Simulation summary

| crystal | symmetry | system | method | result |
|---|---|---|---|---|
| monoclinic HfO₄Zr | No. 7 | - | MACE-MPA-0+D3(BJ) (machine-learned potential) | atomic volume 11.3 Å3/atom |
| trigonal MoSTe | No. 164 | nanosheet, 2 layers | GLLB-SC | calculated direct band gap 1.801 eV |